Q: What does r²SCAN give for a (110)-oriented surface of Ba₂TbNbO₆ (I4/m) (terminated by O over 2 Ba and, on the other side, terminated by O over TbNbO₂)?
A: The mean surface energy is 1.06 J/m², the filled surface states above valence top is 0.73 eV and the mean tensile surface stress averaged over directions is 1.2 N/m.